{"formula": "LiLuS2", "sg": "R-3m", "case": "neutral S vacancy, 28-atom cell", "xc": "r2SCAN meta-GGA", "average outward displacement of the defect's nearest neighbors [Å]": 0.025, "maximum host-atom displacement [Å]": 0.092}
{"formula": "InAl2AsSb2", "sg": "Cm", "xc": "DFT (PBEsol)", "mean atomic volume [Å³/atom]": 29}
{"formula": "Hf-Cu-Ga compound Hf2CuGa2", "sg": "P4/mbm", "case": "(100) facet, 12.7 Å thick layer", "xc": "DFT (PBEsol)", "electron work function [eV]": 4.0}
{"formula": "CaGeSeO6", "sg": "P312", "case": "(11-20) facet, 4.9 Å thick layer", "xc": "HISS+SOC", "EA [eV]": 2.8}